RhSn4 in P4/nbm; r²SCAN+SOC (remark: doubtful: it includes the strain energy of another functional's geometry); formation energy: -0.19 eV per atom
TiGeO4 (100) in C2/m, 9.3 Å film; r²SCAN+D3(BJ); electron affinity: 4.04 eV